DFT results

Q: What does r2SCAN+U give for nickel arsenate (space group Cmce, No. 64) (at 300 K)?
A: The third- to second-order force ratio F_3/F_2 in percent at classical thermal displacements is 16, the four-phonon percentage of the total scattering rate of heat-carrying phonons is 3 and the wave-like tunneling share of κ_L in percent is 3.

Q: What does r2SCAN with spin–orbit coupling give for p-type transport in Mg2Y3Sb3O14 (space group R-3m, No. 166)?
A: The absolute Seebeck coefficient S(T = 600 K) at doping level N = 1e+18 cm⁻³ is 799 μV/K, the absolute Seebeck coefficient S(T = 600 K) at doping level N = 1e+19 cm⁻³ is 600 μV/K, the absolute Seebeck coefficient S(T = 600 K) at doping level N = 1e+20 cm⁻³ is 402 μV/K and the absolute Seebeck coefficient S(T = 600 K) at doping level N = 1e+21 cm⁻³ is 204 μV/K.

Q: What does HSE06 with spin–orbit coupling give for electrons as charge carriers in ordered GaSb0.125As0.875 (space group F-43m, No. 216)?
A: The absolute Seebeck coefficient S(T = 300 K) at doping level N = 1e+18 cm⁻³ is -154 μV/K and the absolute Seebeck coefficient S(T = 300 K) at doping level N = 1e+19 cm⁻³ is -47 μV/K.

Task: estimate the r2SCAN result for CuCaSrO3 (space group C2/m, No. 12).
Answer: square root of the a-axis mean-square displacement of Sr at 298 K 0.067 Å, rms displacement u_rms of Sr along [010] at T = 298 K 0.075 Å, root mean square atomic displacement (Sr, ∥ c, 298 K) 0.074 Å, square root of the a-axis mean-square displacement of Ca at 298 K 0.072 Å, rms displacement u_rms of Ca along [010] at T = 298 K 0.084 Å and root mean square atomic displacement (Ca, ∥ c, 298 K) 0.077 Å

Q: What does r2SCAN and HSE06 give for SCBO (space group I-42m, No. 121)?
A: The largest thickness-shear coupling k² is 0.1 %, the largest effective e_31 of a substrate-clamped film is 0.04 C/m² and the (e_31,f²/ε)_max is 0 GPa.

Task: estimate the r2SCAN+rVV10 result for Sr2BaS3 (space group Immm, No. 71).
Answer: barium phonon band centre 97 cm⁻¹, strontium phonon band centre 116 cm⁻¹ and sulfur phonon band centre 193 cm⁻¹

Task: estimate the r2SCAN result for ZnLa2O4 (space group Pnma, No. 62) (at 600 K).
Answer: lattice thermal conductivity (κ_l) along [100] 2.1 W/(m·K), lattice thermal conductivity along the b axis 2.3 W/(m·K) and c-axis lattice thermal conductivity 1.5 W/(m·K)

Task: estimate the r2SCAN result for CaAs2O6 (space group P-31m) (at 600 K).
Answer: intragrain lattice thermal conductivity along a for a grain size of 100 nm 8.2 W/(m·K), b-axis lattice thermal conductivity of a single 100 nm grain 8.2 W/(m·K) and single-grain lattice thermal conductivity κ_l (c axis, 100 nm grain) 2.9 W/(m·K)

Q: What does r2SCAN with spin–orbit coupling give for p-type transport in CuSmP2 (space group I4/mmm, No. 139) (remark: The undoped crystal's own electrons and holes change the coefficient by 10 μV/K or more up to 10²¹ per cm³ at 300 K, up to 10²¹ at 600 K and up to 10²¹ at 900 K, and the second set's often at heavier doping and lower temperature too. Those values, of which some even have their sign reversed, hang on the overlap, and on giving electrons and holes the same relaxation time. r2SCAN can close a real gap. In the DFT code and without spin-orbit coupling, HSE06 gives these bands no gap)?
A: The absolute Seebeck coefficient S(T = 600 K) at doping level N = 1e+18 cm⁻³ is -5 μV/K, the absolute Seebeck coefficient S(T = 600 K) at doping level N = 1e+19 cm⁻³ is -5 μV/K, the absolute Seebeck coefficient S(T = 600 K) at doping level N = 1e+20 cm⁻³ is -6 μV/K and the absolute Seebeck coefficient S(T = 600 K) at doping level N = 1e+21 cm⁻³ is -17 μV/K.

Q: What does r2SCAN give for Bi2MgPdO6 (space group P21/c) (remark: without LO-TO splitting)?
A: The highest optical phonon frequency at Γ is 606 cm⁻¹.

Task: estimate the r2SCAN+U and HSE06 result for TiNaF4 (space group Pbcn, No. 60).
Answer: electronic dielectric constant 2.08, ionic contribution to the dielectric constant 4.43, index of refraction (n) 1.44, birefringence magnitude 0.011, sub-gap reflectivity R 0.033 and α_e 5.02 Å³ per formula unit

Task: estimate the r2SCAN with spin–orbit coupling result for electrons as charge carriers in rock salt neodymium antimonide (remark: The undoped crystal's own electrons and holes change the coefficient by 10 μV/K or more up to 10²⁰ per cm³ at 300 K, up to 10²¹ at 600 K and up to 10²¹ at 900 K, and the second set's often at heavier doping and lower temperature too. Those values hang on the overlap, and on giving electrons and holes the same relaxation time. r2SCAN can close a real gap. In the DFT code and without spin-orbit coupling, HSE06 gives these bands no gap).
Answer: (S²σ/τ)_max at T = 300 K 1.7 ×10¹⁰ W/(m K² s), (S²σ/τ)_max at T = 600 K 6.5 ×10¹⁰ W/(m K² s) and (S²σ/τ)_max at T = 900 K 14 ×10¹⁰ W/(m K² s)

Q: What does r2SCAN give for Ga6La (space group P4/nbm, No. 125) (remark: has imaginary modes)?
A: The lowest phonon frequency ω_min (imaginary shown as negative) is -60 cm⁻¹ and the maximum phonon frequency is 270 cm⁻¹.

Q: What does r2SCAN with spin–orbit coupling give for p-type transport in Ba2Sb2O2Se3 (space group C2/m, No. 12) (remark: The undoped crystal's own electrons and holes change the coefficient by 10 μV/K or more up to 10¹⁸ per cm³ at 900 K, and the second set's often at heavier doping and lower temperature too. Those values hang on the gap, and on giving electrons and holes the same relaxation time. r2SCAN usually makes a gap too narrow. HSE06 gives these bands a gap of 1.39 eV)?
A: The absolute Seebeck coefficient S(T = 300 K) at doping level N = 1e+18 cm⁻³ is 469 μV/K, the absolute Seebeck coefficient S(T = 300 K) at doping level N = 1e+19 cm⁻³ is 278 μV/K, the absolute Seebeck coefficient S(T = 300 K) at doping level N = 1e+20 cm⁻³ is 129 μV/K and the absolute Seebeck coefficient S(T = 300 K) at doping level N = 1e+21 cm⁻³ is 41 μV/K.

Q: What does HSE06 with spin–orbit coupling give for electrons as charge carriers in AlGaTe3 (space group Cc, No. 9)?
A: The (S²σ/τ)_max at T = 300 K is 4.5 ×10¹⁰ W/(m K² s), the (S²σ/τ)_max at T = 600 K is 17 ×10¹⁰ W/(m K² s) and the (S²σ/τ)_max at T = 900 K is 34 ×10¹⁰ W/(m K² s).

Q: What does r2SCAN with spin–orbit coupling give for p-type transport in Be2MgSe3 (space group Cc, No. 9)?
A: The (S²σ/τ)_max at T = 300 K is 8.2 ×10¹⁰ W/(m K² s), the (S²σ/τ)_max at T = 600 K is 25 ×10¹⁰ W/(m K² s) and the (S²σ/τ)_max at T = 900 K is 41 ×10¹⁰ W/(m K² s).